Computed values

Compound & System & Theory & Sb displacement from the ideal lattice site [Å] \\
\hline
SeZn & Sb dopant on a Zn site, q = +1 & r2SCAN & 0.00 \\